Task: estimate the DFT-PBEsol result for Ru₃CoCu₆Al₂ (space group Cm).
Answer: density of states within about 0.4 eV of the Fermi energy 0.701 states/eV per atom, spin polarization near the Fermi level -21.19 % and largest on-site spin moment 1.581 μB

Task: estimate the DFT-HSE06 result for NbC (space group Immm).
Answer: density of states within about 0.4 eV of the Fermi energy 0.293 states/eV per atom

Q: What does DFT-r2SCAN give for Lu₆TaO₁₂ (space group R3̄) (biaxially strained by -1% in the (0001) plane)?
A: The average volume per atom is 13 Å³ per atom.

Task: estimate the PET-OMAD-S (machine-learned potential) result for Ca₂TiSnPN₃ (space group Pm) (biaxially strained by +2.4% in the (001) plane).
Answer: energy difference ΔE with respect to the unstrained lattice 9.588 meV/atom and half-trace of the in-plane stress tensor (compression negative) 4.348 GPa

Task: estimate the DFT (LDA) result for Cs₃O₄F (space group I4/mmm) (at 8 gigapascals).
Answer: density of states within about 0.2 eV of the Fermi energy 1.003 states/eV per atom

Q: What does r2SCAN+D3(BJ) give for CTe2 (space group P42/mnm)?
A: The average volume per atom is 36 Å³ per atom.

Q: What does RPA@PBEsol give for TaMnIrNi (space group Pmmm) (remark: doubtful: it includes the strain energy of another functional's geometry)?
A: The formation energy from the elements is -0.4 eV atom⁻¹.

Q: What does WC give for NiAg₂Cu₂Ir₂ (space group P1) (P1 site ordering, fraction of unlike pairs = 46%)?
A: The computed band gap is 0.0 eV.